Simulation summary

Compound; System; Functional; Remark; Result
the gas-phase dissociative ionization e⁻ + IrBr3 → IrBr2⁺ + Br + 2 e⁻; -; ωB97M-V//ωB97X-D3(BJ); "not checked against measurements; a ground state's spin is unsure"; thermochemical reaction threshold ΔE(0 K) 11.58 eV
diffusion of the interstitial N along the Σ3 (111)[1-10] symmetric tilt grain boundary in CsCl-type IrAl; -; r2SCAN; not checked against measurements; "migration barrier Em, [1-10] direction 0.74 eV; migration barrier Em, [11-2] direction 0.74 eV; lowest-direction migration energy relative to bulk 0.26 eV; migration barrier in the easiest direction minus the bulk's, plus the segregation energy -2.27 eV"
SiH2Br(ads) → SiHBr(ads) + H(ads) on Si-terminated TaSi2(10-12); -; RPBE//rev-vdW-DF2; further bonds break past the saddle; Ea from the adsorbed reactant 0.05 eV
Si dangling bond (backed by two N and one O) near the interface of SiO2 on Si3N4; 0.7 Å into the amorphous Si3N4 from interface 2, total charge 0, reaction: Si-H → bare Si + H on a nearby anion; RPBE; "one path at one site in one model; not checked against measurements"; reaction energy ΔEr (EFS − EIS) 0.37 eV
amorphous InGaZnO4 of low density (4.75 g/cm³); "Zn atom (with a share of the trapped electrons; neighbours O at 1.99, 2.00 and 2.04 Å; nearest metal Zn at 2.35 Å; 2.98 Å from the defect) at an O vacancy holding one H (charge -1; as H on metal; the missing O was bonded to 1 In, 2 Ga and 1 Zn; nearest metals Ga at 1.9 Å, Ga at 2.2 Å, In at 2.3 Å, Ga at 2.9 Å and Zn at 3.0 Å)"; HSE06 ΔSCF on r2SCAN geometries; "not checked against measurements; a learned potential made the glass; metals trap two of the electrons, and in HSE06 such forms are almost never as stable as charge +1; without the cell's charged background, about 0.2 eV higher per unit of positive charge"; Zn 2p binding energy relative to the average for zinc in the defect-free film -0.26 eV
CH2CH* → C2H2* + H* step on the Ni-terminated δ-Ni2Si(100) slab (axes b < a < c); -; RPBE//rev-vdW-DF2; -; Ea from the adsorbed reactant 1.14 eV
gaseous GeMe(SiH3)⁺; doublet, cation of: methyl(silyl)germanium; ωB97X-D3(BJ); -; zero-point energy 1.636 eV
reactant complex (RC) for the abstraction RuOF4(g) + SiCl3(g) → RuOF3(g) + SiCl3F(g); S = 1/2; ωB97X-D3(BJ); -; "Ru–F separation for the bond that undergoes scission in the reaction 1.84 angstrom; Mayer bond order for the ruthenium–fluorine bond that undergoes cleavage in the reaction 0.78; Si-F bond distance (bond that forms during the reaction) 2.94 angstrom; Mayer bond order (MBO) of the Si–F bond created during the reaction 0.03"
bare Mo(110); "reaction MoCl5 → MoCl4* + Cl* at a full inhibitor layer of ethanethiol (bound by EtSH → C2H5S* + ½ H2; 5.9 per nm²), less one molecule per cell,, 1.54 nm² cell"; optB88-vdW//r2SCAN+rVV10; "not checked against measurements; the inhibitors move aside, over an unknown barrier"; E(adsorbed products) − E(separated reactants) -3.45 eV
electron-induced loss of a singly charged hydrogen cation from gas-phase BHI2 leaving neutral BI2 and 2 free electrons; -; r2SCAN-D4//ωB97X-D3(BJ); not checked against measurements; thermochemical reaction threshold ΔE(0 K) 17.67 eV
an adlayer of atomic O on Si-terminated MnP-type RhSi(011) (axes b < a < c); 1.58 nm² cell; optB88-vdW//rev-vdW-DF2; "not checked against measurements; the surface itself rearranges; at best metastable in rev-vdW-DF2; lies above a mixture of thinner and denser layers in rev-vdW-DF2; may be far too high, as forms that rebuild the surface were set aside"; mean energy of formation per adsorbate from O2(g) at 12.6 per nm² -2.60 eV
H interstitial in amorphous In-Ga-Zn-O (In:Ga:Zn = 2:1:2); -; r2SCAN; "a learned potential made the glass; not checked against measurements; the RPA puts such levels lower in energy; some of its traps are shallow in r2SCAN, and may ionise in a larger cell"; standard deviation over samples of the +1/-1 transition level, between each charge's most stable site 0.14 eV